Calculated properties

Compound; System; Functional; Remark; Thermochemical threshold E_th(0 K) [eV]
gas-phase ion-pair formation e⁻ + BH3(SMe2) → BH2(SMe2)⁺ + H⁻ + e⁻; -; PBE0-D3(BJ)//ωB97X-D3(BJ); not checked against measurements; 9.23
gas-phase dissociative ionization e⁻ + Me2CO → CH3C(O)CH2 + H⁺ + 2 e⁻; parent molecule: acetone; PBE0-D3(BJ)//ωB97X-D3(BJ); -; 17.58
gas-phase dissociative electron attachment e⁻ + GeMe(OH)3 → Ge(OH)3 + CH3⁻; -; PBE0-D3(BJ)//ωB97X-D3(BJ); not checked against measurements; 3.45
dissociative electron ionisation of an isolated NBr2 molecule giving neutral NBr, Br⁺ and 2 outgoing electrons; -; PBE0-D3(BJ)//ωB97X-D3(BJ); not checked against measurements; 13.37
gas-phase electron-impact dissociative ionization e + InH2Br → InHBr⁺ + H + 2e; -; B2GP-PLYP-D3(BJ)//ωB97X-D3(BJ); not checked against measurements; 10.03
the gas-phase dissociative electron attachment e⁻ + BF(NH3) → B(NH3)⁻ (as loosely held pieces) + F; -; PBE0-D3(BJ)//ωB97X-D3(BJ); not checked against measurements; 3.56
electron-impact ion-pair formation from gas-phase InHCl2 giving InHCl⁺ and Cl⁻; -; B2GP-PLYP-D3(BJ)//ωB97X-D3(BJ); not checked against measurements; 7.74
the gas-phase dissociative electron attachment e⁻ + VOF2 → VOF + F⁻; -; B2GP-PLYP-D3(BJ)//ωB97X-D3(BJ); not checked against measurements; 2.38
gas-phase dissociative electron attachment e⁻ + Ru(OMe)2 → Ru(OMe) + OCH3⁻; -; PBE0-D3(BJ)//ωB97X-D3(BJ); not checked against measurements; 2.00
the gas-phase dissociative electron attachment e⁻ + ZnHCl → ZnCl + H⁻; -; PBE0-D3(BJ)//ωB97X-D3(BJ); not checked against measurements; 2.66
gas-phase electron-impact dissociative ionization e + NbBr2 → NbBr⁺ + Br + 2e; -; r²SCAN-D4//ωB97X-D3(BJ); not checked against measurements; 11.56
gas-phase dissociative ionization e⁻ + Ru(MeCp)H → Ru(MeCp) + H⁺ + 2 e⁻; -; ωB97M-V//ωB97X-D3(BJ); not checked against measurements; 16.66
the gas-phase dissociative ionization e⁻ + GaF3(py) → GaF2(py)⁺ + F + 2 e⁻; py: pyridine; r²SCAN-D4//ωB97X-D3(BJ); not checked against measurements; 12.06
dissociative attachment of a free electron to an isolated CuO molecule producing Cu and O⁻; -; CCSD(T)//ωB97X-D3(BJ); not checked against measurements; 1.44
electron-impact ion-pair formation from gas-phase SiH3(OAc) giving SiH2(OAc)⁺ and H⁻; -; CCSD(T)//ωB97X-D3(BJ); not checked against measurements; 9.27
the gas-phase dissociative electron attachment e⁻ + InH2(AsH3) → InH(AsH3) + H⁻; -; PBE0-D3(BJ)//ωB97X-D3(BJ); not checked against measurements; 0.93
gas-phase electron-impact dissociative ionization e + SiCl3Br → SiCl2Br⁺ + Cl + 2e; -; ωB97M-V//ωB97X-D3(BJ); not checked against measurements; 12.35
the gas-phase dissociative electron attachment e⁻ + ScOF → ScO + F⁻; -; CCSD(T)//ωB97X-D3(BJ); not checked against measurements; 2.70
OH⁻ formation from BH(OH) by gas-phase DEA with loss of neutral BH; -; ωB97M-V//ωB97X-D3(BJ); not checked against measurements; 3.82
electron-impact ion-pair formation from gas-phase InH2(OH) giving InH(OH)⁺ and H⁻; -; ωB97M-V//ωB97X-D3(BJ); not checked against measurements; 9.29
electron-impact dissociative attachment of HfHF2 gas forming HfF2 and H⁻; -; PBE0-D3(BJ)//ωB97X-D3(BJ); "not checked against measurements; the spin-orbit correction may lower a closed shell slightly too much"; 2.46
the gas-phase ion-pair formation e⁻ + GeCl2(NHMe2) → GeCl(NHMe2)⁺ + Cl⁻ + e⁻; -; r²SCAN-D4//ωB97X-D3(BJ); not checked against measurements; 6.75
gas-phase ion-pair formation e⁻ + PMe2(OSiMe3) → PMe2⁺ + OSiMe3⁻ + e⁻; -; ωB97M-V//ωB97X-D3(BJ); not checked against measurements; 9.20
gas-phase dissociative electron attachment e⁻ + SiF2(NEtMe) → SiF(NEtMe) + F⁻; -; CCSD(T)//ωB97X-D3(BJ); not checked against measurements; 1.11